Calculated properties

Within r2SCAN, Hf4IrZn3 (Pmmm) is found to have a Debye temperature ΘD from the average sound velocity of 247.0 K.

Within PET-OMat-S (machine-learned potential), orthorhombic ordered Ga0.4Al0.6As0.8Sb0.2 (Imm2) is found to have a Debye temperature ΘD from the average sound velocity of 330.9 K.

orthorhombic ordered Sn0.75Si0.25O2 (C222) was studied in PBEsol, where its Debye temperature ΘD from the average sound velocity equals 473.5 K.

Within PBEsol, orthorhombic ordered K0.5Na0.5TaO3 (Amm2) is found to have a Debye temperature ΘD from the average sound velocity of 591.1 K.

Within PBEsol, rhombohedral GeSi8C (R3m) is found to have a Debye temperature ΘD from the average sound velocity of 564.4 K.

TiWCo5Pt (Pmm2) was studied in PBEsol, where its Debye temperature ΘD from the average sound velocity equals 511.7 K.

Within r2SCAN, monoclinic Cu2HgSiSTe3 (Cm) is found to have a Debye temperature ΘD from the average sound velocity of 221.8 K.

W3RuS4 (P-1) was studied in PBEsol, where its Debye temperature ΘD from the average sound velocity equals 371.1 K.

Within r2SCAN, orthorhombic intermetallic VSn2 (Fddd) is found to have a Debye temperature ΘD from the average sound velocity of 323.4 K.

orthorhombic zirconium selenide (Zr3Se) (Cmcm) (in the unit cell of Ti3Se) was studied in r2SCAN, where its Debye temperature ΘD from the average sound velocity equals 421.1 K.

monoclinic indium aluminum arsenide (In5AlAs6) (Pm) was studied in PET-MAD-S 1.6 (machine-learned potential), where its Debye temperature ΘD from the average sound velocity equals 246.9 K.

Within HSE06, monoclinic Cs2NiIClBr2 (Pm) is found to have a Debye temperature ΘD from the average sound velocity of 112.9 K.

Within PBEsol, orthorhombic magnesium silver zinc telluride (MgAgZn2Te4) (Ama2) (in the unit cell of MgAgZn2Se4) is found to have a Debye temperature ΘD from the average sound velocity of 188.2 K.

PdSi (C2/m) was studied in r2SCAN, where its Debye temperature ΘD from the average sound velocity equals 351.6 K.

Within PET-OMAD-S (machine-learned potential), monoclinic In7P6Sb (Cm) is found to have a Debye temperature ΘD from the average sound velocity of 266.3 K.

Within PBEsol, orthorhombic intermetallic Ni6Al5Ga (Cmmm) is found to have a Debye temperature ΘD from the average sound velocity of 503.5 K.